First-principles data

According to r2SCAN molecular dynamics, the recoil ejection of HfBr2 from the surface of m-HfO2(-111) (bare, then O exchanged for 2 Br, 0.8/nm²) (outward-normal kick to the whole HfBr2 group incl. shared ligands, 5 Hf-O and 3 Br-Hf bonds to the surface, Hf 1.98 Å below the highest atom, 1.31 nm² cell, 0 K, one trajectory, 18.18 eV recoil) has an angle between the HfBr2O velocity and the surface normal at the moment of escape of 46 deg, a lateral kinetic energy of HfBr2O as it clears the surface of 1.13 eV, a kinetic energy of HfBr2O in its center-of-mass frame as it clears the surface of 1.47 eV, a total kinetic energy of the slab atoms at the moment the HfBr2O comes clear of 2.16 eV and a maximum slab-atom displacement d_max as the HfBr2O clears the surface of 1.06 Å. According to HSE06 (partly with r2SCAN force constants) + T-matrix and Boltzmann transport, aluminum at an interstitial site in MgO (Fm-3m) (q = +1, without phonon-carrier scattering) (remark: the same calculation in r2SCAN missed its lab check on dopants that give free carriers; the defect's scattering is probably a little low) has a lattice heat conductivity for 1 × 10¹⁷ defects per cubic centimetre at 300 K of 54.8 W/mK, a 300 K lattice thermal conductivity at a defect density of 1E18 cm-3 of 54.2 W/mK, a lattice thermal conductivity (LTC) with 1 × 10^19 defects/cm^3 at T = 300 K of 49.3 W/mK, a κL at 300 K with 1 × 10²⁰ defects/cm³ of 30.4 W/mK and a lattice thermal conductivity at 300 K for a defect concentration of 1 × 10²¹ cm⁻³ of 11.6 W/mK.